DFT results

| Formula | Space group | System | Functional | Result |
|---|---|---|---|---|
| Cl6Mg2Mn | C2/m, monoclinic | FM state | rMS-RPBEl | largest spin moment on one atom 4.526 μB |
| F8HfSn2 | C2/m, monoclinic | -1.5% isotropic strain within the (001) plane | GW (G0W0 from HSE06) | theoretical smallest direct gap 6.898 eV |